Q: What does HSE06 give for the (001) surface of tetragonal LaOF in P4/nmm (ending in half a plane of F over La, from the bulk band edges)?
A: The E_vac − E_VBM is 7.62 eV.

Q: What does r2SCAN+U give for the (01-12) facet of MoInO₄ in P-3m1 (terminated by 2 O, with O beneath, from the bulk band edges)?
A: The E_vac − E_VBM is 6.90 eV.

Q: What does HSE06 give for the (10-1) facet of RuGaCa₂O₆ in P2₁/c (terminated by 2 O, with O beneath, from the bulk band edges)?
A: The E_vac − E_VBM is 6.74 eV.

Task: estimate the r2SCAN result for the (001) facet of SrNaBO₃ in P2₁/c (Na-terminated, with O beneath, from the bulk band edges).
Answer: E_vac − E_VBM 3.87 eV

Task: estimate the HSE06 result for the (100) facet of C₁₂H₈Ag₂N₄ in C2/c (terminated by a half-occupied layer of Ag, with N beneath, from the bulk band edges).
Answer: E_vac − E_VBM 6.15 eV

Q: What does r2SCAN+rVV10 give for the (201) facet of La₂Ba₂Se₅ in Cmce (La-terminated, with BaSe₂ beneath, from the bulk band edges)?
A: The E_vac − E_VBM is 4.24 eV.

Q: What does HSE06 give for the (201) facet of C₆H₈CdI₂N₄ in C2/c (H-terminated, with H (out of NH), C, C, a half-occupied layer of I, C, N (out of NH), H and N beneath, from the bulk band edges)?
A: The E_vac − E_VBM is 5.93 eV.

Q: What does HSE06 give for the (101) facet of Mg₂BaSb₂ in I4/mmm (Sb-terminated, with Mg beneath, from the bulk band edges)?
A: The E_vac − E_VBM is 4.80 eV.

Task: estimate the HSE06 result for the (101) surface of MgP2 in P43212 (ending in MgP over P, from the bulk band edges).
Answer: E_vac − E_VBM 5.57 eV

Task: estimate the HSE06 result for the (01-15) surface of Ni2Ge(BO3)2 in R-3 (ending in O over NiBO2, from the bulk band edges).
Answer: E_vac − E_VBM 6.22 eV

Q: What does HSE06 give for the (010) facet of CuCaBaF₆ in Imma (terminated by a half-occupied layer of F, with BaCaF₂ beneath, from the bulk band edges)?
A: The E_vac − E_VBM is 8.17 eV.

Task: estimate the r2SCAN result for the (001) facet of IrInBa₂O₆ in C2/m (terminated by a half-occupied layer of In, with O beneath, from the bulk band edges).
Answer: E_vac − E_VBM 4.55 eV

Q: What does HSE06 give for the (001) facet of ScPSe₂S₂ in P-1 (S-terminated, with Se beneath, from the bulk band edges)?
A: The E_vac − E_VBM is 6.71 eV.

Q: What does HSE06 give for the (01-1) facet of Cs₂NiN₄O₁₂ in P-1 (O-terminated, with O and 2 Cs beneath, from the bulk band edges)?
A: The E_vac − E_VBM is 6.97 eV.

Q: What does HSE06 give for the (10-10) facet of CdMg₄S₅ in P3m1 (Mg₅S₅-terminated, with Mg₃Cd₂S₅ beneath, from the bulk band edges)?
A: The E_vac − E_VBM is 6.65 eV.

Task: estimate the HSE06 result for the (010) facet of CaSeO₄ in Cmce (O-terminated, with CaSeO₂ beneath, from the bulk band edges).
Answer: E_vac − E_VBM 9.18 eV